DFT results

According to DD-PBE0 on HSE06 geometries, the Mn(i) defect in silicon (Si) (charge +1, spin 2, about C3v symmetry, nucleus: Si with 4 Si at 2.34 to 2.35 Å, 4.81 Å from the atom with the most spin, mean of 3 alike) has a net spin within the atom's Voronoi cell of 0.019 electrons.